{"compound": "lead tin telluride PbSnTe2", "space_group": "No. 123", "method": "HSE06 + spin-orbit coupling", "undoped Seebeck coefficient (300 K) [μV/K]": 4, "undoped Seebeck coefficient (600 K) [μV/K]": 5, "undoped Seebeck coefficient (900 K) [μV/K]": 23}
{"compound": "copper cadmium aluminum telluride CuCdAlTe3", "space_group": "No. 8", "method": "HSE06 + spin-orbit coupling", "undoped Seebeck coefficient (900 K) [μV/K]": -317}
{"compound": "Sn3S4", "space_group": "C2/m", "method": "HSE06 + spin-orbit coupling", "undoped Seebeck coefficient (600 K) [μV/K]": -249, "undoped Seebeck coefficient (900 K) [μV/K]": -193}
{"compound": "Ba2Ca2P2S", "space_group": "I4/mmm", "method": "r²SCAN + spin-orbit coupling", "remark": "The undoped crystal's own electrons and holes change the coefficient by 10 μV/K or more up to 10¹⁹ per cm³ at 900 K, and the second set's often at heavier doping and lower temperature too. Those values hang on the gap, and on giving electrons and holes the same relaxation time. r2SCAN usually makes a gap too narrow. HSE06 gives these bands a gap of 1.13 eV", "undoped Seebeck coefficient (a, 600 K) [μV/K]": -505, "undoped Seebeck coefficient (a, 900 K) [μV/K]": -353, "undoped Seebeck coefficient (c, 600 K) [μV/K]": 549, "undoped Seebeck coefficient (c, 900 K) [μV/K]": 396}